Computed values

| compound | space group | method | result | observed |
|---|---|---|---|---|
| cesium tin iodide | R-3m, no. 166 | HSE06 | computed smallest direct gap 2.24 eV | - |
| RbNaO | P4/nmm | rev-vdW-DF2 | computed smallest direct gap 2.30 eV | - |
| matlockite-type calcium hydride chloride | - | HSE06 | computed smallest direct gap 4.97 eV | - |
| TlSn2I5 | I4/mcm | HSE06+D3 | computed smallest direct gap 1.93 eV; density ρ 6.45 g/cm³; formation energy ΔE$_{cp}$ relative to the most competing phases -11 meV per atom | density 6.05 g/cm³ (single crystal) |
| perovskite rubidium copper trifluoride | I4/mcm, no. 140 | r2SCAN+rVV10 | computed smallest direct gap 1.54 eV | - |
| BaBeO$_{2}$ | Fd-3m, no. 227 | HSE06 | computed smallest direct gap 4.08 eV; density ρ 5.86 g/cm³; formation energy ΔE$_{cp}$ relative to the most competing phases 322 meV per atom | - |
| Cs(PF$_{6}$)He$_{2}$ | Fm-3m, no. 225 | r2SCAN0 | computed smallest direct gap 11.53 eV; density ρ 2.44 g/cm³; formation energy ΔE$_{cp}$ relative to the most competing phases 26 meV per atom | - |
| Lu$_{2}$ZnTiO$_{6}$ | P2$_{1}$/c, no. 14 | r2SCANh | computed smallest direct gap 4.43 eV; density ρ 8.45 g/cm³; formation energy ΔE$_{cp}$ relative to the most competing phases 23 meV per atom | - |